First-principles data

## a Si vacancy near the interface of SiO2 on relaxed Si0.5Ge0.5(001), 3.3 Å into the Si0.5Ge0.5 from interface 2, at a site bonded to 2 Ge + 2 Si
TASK results
remark: one site in one model; a nearby site is lower; a lower state of another sort isn't counted; the same calculation in HSE06 missed its lab check
E(-1/-2) − E_V, with E_V of Si0.5Ge0.5: 0.79 eV